Calculated properties

gas-phase dissociation RhCp(CO)(thf)⁻ (in loosely held pieces) → Rh(CO)(thf)⁻ + Cp, thf: tetrahydrofuran by ωB97M-V//ωB97X-D3(BJ) (remark: not checked against measurements) -> dissociation energy at 0 K 3.11 eV
gas-phase dissociation Zr(GeH3)(NMe2)3⁺ → Zr(NMe2)3⁺ + GeH3 by ωB97M-V//ωB97X-D3(BJ) (remark: not checked against measurements) -> dissociation energy at 0 K 0.71 eV